{"compound": "monoclinic CdS4Sn5Te2", "space_group": "#12", "method": "r2SCAN", "density [g/cm³]": 5.678, "mean distance to the nearest neighbour [Å]": 2.855, "lattice constant a [Å]": 7.261, "lattice constant b [Å]": 12.71, "lattice constant c [Å]": 7.270, "β of the conventional cell [°]": 108.3}
{"compound": "monoclinic Cd2S3Zn", "space_group": "#8", "method": "r2SCAN", "density [g/cm³]": 4.588, "mean distance to the nearest neighbour [Å]": 2.406, "mean distance from Zn to its 4 nearest neighbours [Å]": 2.352}
{"compound": "MgCd2ZnS3Te", "space_group": "Pm", "method": "PBEsol", "density [g/cm³]": 4.499, "mean distance to the nearest neighbour [Å]": 2.438, "lattice constant a [Å]": 6.705, "lattice constant b [Å]": 4.159, "lattice constant c [Å]": 7.125, "β of the conventional cell [°]": 90.74}
{"compound": "orthorhombic B8CrW", "space_group": "#47", "method": "r2SCAN", "density [g/cm³]": 6.695, "mean distance to the nearest neighbour [Å]": 1.842, "lattice constant a [Å]": 2.918, "lattice constant b [Å]": 4.875, "lattice constant c [Å]": 5.620, "mean distance from Cr to its 12 nearest neighbours [Å]": 2.189}
{"compound": "triclinic ordered PtSe0.25S1.25Te0.5", "space_group": "#1", "method": "r2SCAN+D3(BJ)", "density [g/cm³]": 8.773, "mean distance to the nearest neighbour [Å]": 2.450, "lattice constant a [Å]": 6.283, "lattice constant b [Å]": 6.296, "lattice constant c [Å]": 7.394, "mean distance from Se to its 3 nearest neighbours [Å]": 2.490}
{"compound": "orthorhombic IrO8Ru3", "space_group": "#71", "method": "r2SCAN", "density [g/cm³]": 8.260, "mean distance to the nearest neighbour [Å]": 1.940, "lattice constant a [Å]": 6.247, "lattice constant b [Å]": 6.334, "lattice constant c [Å]": 6.335, "mean distance from Ru to its 6 nearest neighbours [Å]": 1.969}
{"compound": "Ca2Ta2Ni11Pd", "space_group": "I4/mmm", "method": "r2SCAN", "density [g/cm³]": 9.409, "mean distance to the nearest neighbour [Å]": 2.568, "lattice constant a [Å]": 5.335, "lattice constant c [Å]": 14.81, "mean distance from Pd to its 12 nearest neighbours [Å]": 2.620, "mean distance from Ni to its 12 nearest neighbours [Å]": 2.655}
{"compound": "tetragonal AgCuIn2Te4", "space_group": "#121", "method": "r2SCAN", "density [g/cm³]": 5.896, "mean distance to the nearest neighbour [Å]": 2.667, "lattice constant a [Å]": 6.368, "lattice constant c [Å]": 12.66, "mean distance from Te to its 4 nearest neighbours [Å]": 2.756}
{"compound": "triclinic ordered KInI2.5Br0.5", "space_group": "#1", "method": "HSE06", "density [g/cm³]": 3.823, "mean distance to the nearest neighbour [Å]": 3.025, "lattice constant a [Å]": 8.304, "lattice constant b [Å]": 8.427, "lattice constant c [Å]": 8.623, "mean distance from I to its 4 nearest neighbours [Å]": 3.396}
{"compound": "tetragonal As4BeMgPbSn", "space_group": "#82", "method": "r2SCAN", "density [g/cm³]": 5.369, "mean distance to the nearest neighbour [Å]": 2.427, "lattice constant a [Å]": 5.828, "lattice constant c [Å]": 12.00, "mean distance from Sn to its 4 nearest neighbours [Å]": 2.645, "mean distance from Pb to its 4 nearest neighbours [Å]": 2.708}
{"compound": "monoclinic ordered ZnSe0.25S0.75", "space_group": "#8", "method": "PBEsol", "density [g/cm³]": 4.528, "mean distance to the nearest neighbour [Å]": 2.335, "lattice constant a [Å]": 14.23, "lattice constant b [Å]": 3.835, "lattice constant c [Å]": 6.637, "β of the conventional cell [°]": 117.8}
{"compound": "Zn8AlGa", "space_group": "C2/m", "method": "PBEsol", "density [g/cm³]": 7.009, "mean distance to the nearest neighbour [Å]": 2.672, "lattice constant a [Å]": 23.07, "lattice constant b [Å]": 2.765, "lattice constant c [Å]": 4.607, "β of the conventional cell [°]": 92.24}
{"compound": "Hg4Mg8TeS7Se4", "space_group": "P3m1", "method": "PBEsol", "density [g/cm³]": 4.543, "mean distance to the nearest neighbour [Å]": 2.509, "lattice constant a [Å]": 8.328, "lattice constant c [Å]": 10.13, "mean distance from S to its 4 nearest neighbours [Å]": 2.487, "mean distance from Te to its 4 nearest neighbours [Å]": 2.740}
{"compound": "monoclinic AsGa8N2P3Sb2", "space_group": "#5", "method": "HSE06", "density [g/cm³]": 5.307, "mean distance to the nearest neighbour [Å]": 2.172, "lattice constant a [Å]": 7.693, "lattice constant b [Å]": 10.54, "lattice constant c [Å]": 7.697, "β of the conventional cell [°]": 90.00}
{"compound": "monoclinic Al3BGaN5", "space_group": "#8", "method": "r2SCAN", "density [g/cm³]": 3.982, "mean distance to the nearest neighbour [Å]": 1.771, "lattice constant a [Å]": 15.67, "lattice constant b [Å]": 3.013, "lattice constant c [Å]": 4.247, "β of the conventional cell [°]": 105.7}
{"compound": "monoclinic CuGaS3Zn", "space_group": "#8", "method": "HSE06", "density [g/cm³]": 4.220, "mean distance to the nearest neighbour [Å]": 2.286, "lattice constant a [Å]": 6.590, "lattice constant b [Å]": 11.38, "lattice constant c [Å]": 6.585, "β of the conventional cell [°]": 109.9}
{"compound": "monoclinic HfSe5TeTiZr", "space_group": "#8", "method": "r2SCAN+D3(BJ)", "density [g/cm³]": 6.120, "mean distance to the nearest neighbour [Å]": 2.626, "lattice constant a [Å]": 14.25, "lattice constant b [Å]": 3.727, "lattice constant c [Å]": 8.966, "β of the conventional cell [°]": 106.8}
{"compound": "triclinic CuO6Sc3", "space_group": "#2", "method": "HSE06", "density [g/cm³]": 4.509, "mean distance to the nearest neighbour [Å]": 1.947, "lattice constant a [Å]": 3.264, "lattice constant b [Å]": 5.138, "lattice constant c [Å]": 6.613, "mean distance from Sc to its 6 nearest neighbours [Å]": 2.145}
{"compound": "Hf3Sc3Mn2Ru4", "space_group": "I4/mmm", "method": "PBEsol", "density [g/cm³]": 10.22, "mean distance to the nearest neighbour [Å]": 2.739, "lattice constant a [Å]": 4.491, "lattice constant c [Å]": 19.09, "mean distance from Sc to its 14 nearest neighbours [Å]": 2.934, "mean distance from Hf to its 14 nearest neighbours [Å]": 2.934}
{"compound": "monoclinic CsKMgTe2", "space_group": "#12", "method": "r2SCAN", "density [g/cm³]": 3.445, "mean distance to the nearest neighbour [Å]": 3.138, "lattice constant a [Å]": 20.19, "lattice constant b [Å]": 4.851, "lattice constant c [Å]": 9.777, "β of the conventional cell [°]": 114.6}
{"compound": "CaGa2SnO6", "space_group": "R-3", "method": "r2SCAN", "density [g/cm³]": 5.061, "mean distance to the nearest neighbour [Å]": 1.992, "lattice constant a [Å]": 5.201, "lattice constant c [Å]": 16.56, "mean distance from Ga to its 3 nearest neighbours [Å]": 1.934}
{"compound": "Ga2Al2PSb2As", "space_group": "Pmm2", "method": "r2SCAN", "density [g/cm³]": 4.471, "mean distance to the nearest neighbour [Å]": 2.485, "lattice constant a [Å]": 4.146, "lattice constant b [Å]": 8.292, "lattice constant c [Å]": 5.864, "mean distance from As to its 4 nearest neighbours [Å]": 2.502}
{"compound": "orthorhombic ordered Sc4Sn1.5Ge0.5N", "space_group": "#38", "method": "r2SCAN", "density [g/cm³]": 4.865, "mean distance to the nearest neighbour [Å]": 2.434, "lattice constant a [Å]": 6.141, "lattice constant b [Å]": 6.140, "lattice constant c [Å]": 14.78, "mean distance from Sn to its 9 nearest neighbours [Å]": 3.058}
{"compound": "monoclinic ordered Ba0.5Sr0.5GaF5", "space_group": "#5", "method": "HSE06", "density [g/cm³]": 3.946, "mean distance to the nearest neighbour [Å]": 1.972, "lattice constant a [Å]": 9.441, "lattice constant b [Å]": 6.833, "lattice constant c [Å]": 7.957, "β of the conventional cell [°]": 114.7}